A (100)-oriented surface of CaH$_4$Pb in Pmn2$_1$, No. 31 (7.2 Å thick film) was studied in DFT (PBE), where its ionization potential equals 4.16 eV.
Within AM05, neutral $\mathrm{V_{Sn}}$ in CGeSiSn in P3m1, No. 156 (supercell of 36 atoms) is found to have a N(E) within ~0.4 eV of E$_F$ of 0.199 states/eV per atom.
Within rev-vdW-DF2, $\mathrm{Sn_{Ga}}$ in A15 GaNb$_3$ (1/8 substitution) (remark: doubtful: it includes the strain energy of another functional's geometry) is found to have a ΔE$_{sub}$ of 0.64 eV.
A (100)-oriented surface of CHf$_4$N$_2$ in I-4m2, No. 119 (4.5 Å thick film) was studied in DFT (PBEsol), where its N(E) within ~0.2 eV of E$_F$ equals 0.391 states/eV per atom.
Measurements on undoped ZrO2 (phase not stated) find a band gap of 5.6 eV. $\mathrm{Hf_{Zr}}$ in polar orthorhombic zirconia (1/8 substitution) was studied in HSE06@PBE, where its calculated largest eigenvalue gap in the neighborhood of the Fermi level equals 5.916 eV and its calculated ε(lowest unoccupied) − ε(highest occupied) equals 5.916 eV.
A (010)-oriented surface of ordered Hf$_{0.5}$Ti$_{0.5}$Si in P2$_1$/m, No. 11 (3.7 Å thick film) was studied in DFT (PBEsol), where its surface energy γ equals 2.15 J m-2.
HfGeZrTiO8 in P2 was studied in DFT (PBEsol), where its average volume per atom equals 12.5 Å^3/atom.
Within DFT (PBE), a (11-20)-oriented surface of anti-CdI2-type tantalum hemicarbide (4.6 Å thick film) is found to have a work function φ of 3.68 eV.
A (11-20)-oriented surface of ordered Cd$_{0.5}$Hg$_{0.5}$S in R3m, No. 160 (8.4 Å thick film) was studied in DFT (PBE), where its E$_{vac}$ − E$_{CBM}$ equals 4.68 eV.
Within rev-vdW-DF2, TaNbW2Se8 in Pmm2 is found to have a unit-cell parameter a of 3.373 Å, a length of lattice vector b of 12.95 Å, a lattice constant c of 5.851 Å, a density ρ of 8.273 g/cm³, a mean nearest-neighbour distance of 2.572 Å and a W–neighbour distance averaged over the 6 closest atoms of 2.560 Å.
Within PET-OMAD-S (machine-learned potential), neutral $\mathrm{Mo_{Hf}}$ in HfMoN$_2$ in P-6m2, No. 187 (relative to the pure elements, supercell of 32 atoms) is found to have a formation energy of 3.01 eV.
Within PBE0@PBE, a (110)-oriented surface of ordered Mg$_{0.5}$Cd$_{0.5}$Se in I-42d, No. 122 (6.4 Å thick film) is found to have an E$_{vac}$ − E$_{CBM}$ of 3.20 eV.
Cd₆SeSTe₄ in P3, no. 143 was studied in PBE+D3(BJ), where its average volume per atom equals 32.1 Å^3/atom.
Within EAM (force field), TaTi in Cmmm, No. 65 is found to have an average volume per atom of 17.9 Å^3/atom.
A (110)-oriented surface of MnZn in Pm-3m, No. 221 (6.2 Å thick film) was studied in DFT (PBEsol), where its work function φ equals 4.76 eV.
Within DFT (PBEsol), a (11-20)-oriented surface of CoNiPd in P3m1, No. 156 (6.5 Å thick film) is found to have a surface energy γ of 2.16 J m-2.